fourfold vacancy beside La in HfO2 at Δμ(O) = −4.1 eV
functional: HSE
lattice relaxation energy for the first electron: 1.16 eV
optical depth of the first trapped electron: 3.33 eV